Calculated properties

At the r²SCAN level, O_i in the interfacial region of GeO2 on Ge(001) (1.2 Å deep in the Ge from interface 1, bonds to 2 Ge at charge 0 vs. 2 Ge at charge -2) (remark: one site in one model; one charge is only metastable; its rebonding leaves an atom further out short of a bond; not converged with the cell's size; its depth differs with its charge; the same calculation in HSE06 missed its lab check) shows a transition level above valence band of Ge (0/-1) of 1.18 eV, a transition level above valence band of Ge (0/-2) of 0.72 eV and a transition level above valence band of Ge (-1/-2) of 0.27 eV.
At the r²SCAN + one-dimensional multiphonon theory with HSE06 coupling level, a complex of Ga incorporated on the In sublattice and an In monovacancy (GaIn–VIn) in bixbyite In2O3 in #206 (first In site 6-coordinate by O, mean 2.19 Å, second In site 6-coordinate by O, mean 2.19 Å, spin-only moments 1 μB (charge -2) and 0 μB (charge -3), charge -3 in a higher-lying local minimum) (remark: one charge is never the lowest (negative U); such values missed their lab check badly, and real capture can be far faster) shows a direct multiphonon capture cross-section at 300 K (electron capture at charge -2) of 2.7e-18 cm².
According to PBEsol ΔSCF on r²SCAN+rVV10 geometries, an Al atom (bonded to 3 C, and to N of the surface) of intact adsorbed AlEt3 on clean, distorted cubic TaN(100) surface (adsorbate coverage of 0.65 per nm²) (remark: not checked against measurements; the thin slab distorts; the surface is metastable, as it has a lower form; the slab is probably too thin, so it may be 0.4 eV off) has a core-level Al 2p3/2 binding-energy shift (relative to Al bonded to 3 C in gaseous AlEt3, after adding the adsorbate-free surface's work function) of -2.09 eV.
According to RPBE//rev-vdW-DF2, the CHCHCHCHCC adsorbate on Rh(100) (remark: the same calculation in rev-vdW-DF2 missed its lab check) has a formation energy (against CH4(g) and H2(g)) of 7.43 eV.